Simulation summary

formula, symmetry, theory, result
Au4Mg4Ba5, "I4/m, tetragonal", r2SCAN, electric field gradient Vzz at Mg 0.80 ×10²¹ V/m²; (Vxx − Vyy)/Vzz at the Mg site 0.66; Mg NQCC (absolute value) 3.87 MHz; frequency of the uppermost Mg NQR line 1.08 MHz
MgInB2O6, "R-3, rhombohedral", r2SCAN, on-site magnetic moment m_O 0.11 μB
Ga2Fe2Ca3O10, "Pc, monoclinic", r2SCAN+U, formation energy relative to the convex hull 95 meV atom⁻¹; theoretical density 4.18 g/cc
Zr2HfMg, "R-3m, rhombohedral", r2SCAN, Hf 5d PDOS per atom integrated over occupied states 3.0; mean energy of the filled hafnium 5d states measured from the Fermi level -1.50 eV; Zr 4d PDOS per atom integrated over occupied states 3.2; mean energy of the filled zirconium 4d states measured from the Fermi level -1.35 eV